Calculated properties

Within DFT (r2SCAN), orthorhombic Y2Zn3Ga5 (No. 72) is found to have a states at the Fermi level per eV per atom of its element (Y 4d) of 0.45, a states at the Fermi level per eV per atom of its element (Zn 3d) of 0.011, a states at the Fermi level per eV per atom of its element (Ga 4s) of 0.061 and a states at the Fermi level per eV per atom of its element (Ga 4p) of 0.17.